Simulation summary

When ZrAgAl2 (space group P4/mmm) is calculated with r2SCAN meta-GGA, the formation energy is -0.39 eV atom⁻¹.
When MoMn4Ir (space group F-43m) is calculated with r2SCAN meta-GGA, the formation energy is 0.04 eV atom⁻¹.
We ran r2SCAN+rVV10 on YH2Br (space group R-3m) and found that its formation energy is -1.26 eV atom⁻¹.
We ran r2SCAN+rVV10 on Sc2ZrTe4 (space group C2/m) and found that its formation energy is -1.31 eV atom⁻¹.
We ran r2SCAN meta-GGA on KSrYWO6 (space group F-43m) and found that its formation energy is -2.96 eV atom⁻¹.
We ran r2SCAN+U+rVV10 on K2CdMnCl6 (space group Fm-3m) and found that its formation energy is -1.79 eV atom⁻¹.
We ran r2SCAN meta-GGA on Ni7ZnP2 (space group I4/mmm) and found that its formation energy is -0.39 eV atom⁻¹.
When NdPdAs (space group P63/mmc) is calculated with r2SCAN meta-GGA, the formation energy is -1.32 eV atom⁻¹.
We ran r2SCAN+rVV10 on HgTc2O8 (space group P-3m1) and found that its formation energy is -1.27 eV atom⁻¹.
We ran r2SCAN+U on Na3Fe(BO3)(PO4) (space group P21/m) and found that its formation energy is -2.33 eV atom⁻¹.
When Hf4PdAu (space group P4/mmm) is calculated with r2SCAN meta-GGA, the formation energy is -0.49 eV atom⁻¹.
We ran r2SCAN meta-GGA on Cs3Cd2SnF9 (space group P-3m1) and found that its formation energy is -2.68 eV atom⁻¹.
We ran r2SCAN+rVV10 on RbGdZnS3 (space group Cmcm) and found that its formation energy is -1.74 eV atom⁻¹.
We ran r2SCAN meta-GGA on Cu4Au3Al (space group P4/mmm) and found that its formation energy is -0.12 eV atom⁻¹.
We ran r2SCAN meta-GGA on Ni5Pd12Pt (space group C2/m) and found that its formation energy is 0.01 eV atom⁻¹.
When Tl4Y3BiS8 (space group R-3m) is calculated with r2SCAN+rVV10, the formation energy is -1.43 eV atom⁻¹.
When Zr2MnGa2 (space group P4/mbm) is calculated with r2SCAN meta-GGA, the formation energy is -0.54 eV atom⁻¹.
When ZrTe2I2 (space group C2/m) is calculated with r2SCAN+rVV10, the formation energy is -0.85 eV atom⁻¹.
We ran r2SCAN+rVV10 on Rb2KAgO2 (space group Pnnm) and found that its formation energy is -1.03 eV atom⁻¹.
When LaMnPt2 (space group R-3m) is calculated with r2SCAN meta-GGA, the formation energy is -0.98 eV atom⁻¹.
We ran r2SCAN+rVV10 on GdErH2Br4 (space group P-6m2) and found that its formation energy is -1.74 eV atom⁻¹.
When Ag2SbTe5 (space group P-1) is calculated with r2SCAN+rVV10, the formation energy is 0.02 eV atom⁻¹.
When LiUAsN (space group P4/nmm) is calculated with r2SCAN meta-GGA, the formation energy is -1.27 eV atom⁻¹.
We ran r2SCAN meta-GGA on Rb3ReO5 (space group P3121) and found that its formation energy is -1.97 eV atom⁻¹.
When Y3Se2S (space group Immm) is calculated with r2SCAN meta-GGA, the formation energy is -2.09 eV atom⁻¹.
We ran r2SCAN meta-GGA on HfZrPdAg (space group P4mm) and found that its formation energy is -0.41 eV atom⁻¹.
We ran r2SCAN+rVV10 on Cs2TlSb (space group P21/m) and found that its formation energy is -0.47 eV atom⁻¹.
When Pd2CuZn8 (space group P-1) is calculated with r2SCAN meta-GGA, the formation energy is -0.27 eV atom⁻¹.
We ran r2SCAN meta-GGA on BaPd3In2 (space group Cmcm) and found that its formation energy is -0.65 eV atom⁻¹.
We ran r2SCAN+rVV10 on Ag2CuCl2F (space group Cmc21) and found that its formation energy is -0.81 eV atom⁻¹.
We ran r2SCAN meta-GGA on SmNiGe3 (space group Cmmm) and found that its formation energy is -0.63 eV atom⁻¹.
We ran r2SCAN+U on LiAc3V2O9 (space group C2) and found that its formation energy is -3.23 eV atom⁻¹.